Calculated properties

crystal & theory & electron Schottky barrier [eV] & hole Schottky barrier [eV] \\
\hline
SiGe (110) contacted by Cd & r2SCAN with HSE06 band edges & 0.859 & 0.175 \\